With r²SCAN, we obtain for Rh substituting for Al at the Σ3 (112)[1-10] symmetric tilt grain boundary in RhAl with the CsCl structure (a single antisite in a boundary cell of area 0.87 nm²) (remark: not checked against measurements) an E_seg at the most stable segregation site, relative to a substitutional site in bulk RhAl (negative if bound) of -0.99 eV.